r2SCAN predicts that LuCoMnO4 (space group R3m, no. 160) has a magnetization M of 1.0 μ_B/atom.
rigid-ion Morse (force field) predicts that titanium orthosilicate (space group C2, no. 5) (+1.5% isotropic strain within the (100) plane) has an E(ε) − E(0) of 0.677 meV atom⁻¹ and an average in-plane stress (tensile positive) of 0.422 GPa.
WC gives Na2TiMoO6 (space group P4/mmm, no. 123) a heat of formation of -2.5 eV per atom.
LDA predicts that CdPbO2 (space group P4mm, no. 99) has a calculated minimum direct energy gap of 0.363 eV.
GW (G₀W₀@PBE) predicts that AlBN2 (space group P3m1, no. 156) has a calculated energy band gap of 5.6 eV.
LDA gives hafnium(IV) telluride (space group P-3m1, no. 164) a minimum optical phonon frequency ω_min at the Γ point (imaginary modes negative) of 106.4 1/cm.
PBEsol predicts that stannic oxide (space group P6222, no. 180) (in the TiO2 lattice) has a minimum optical phonon frequency ω_min at the Γ point (imaginary modes negative) of -155.4 1/cm and an average high-frequency dielectric constant of 3.143. Experiment gives unstrained SnO2 (rutile, P42/mnm) an electronic permittivity of 3.9.
PET-OMat-S (machine-learned potential) gives In5P4Sb (space group R3m) (+1% biaxial strain in the (11-20) plane) a V/N of 29 Å3/atom.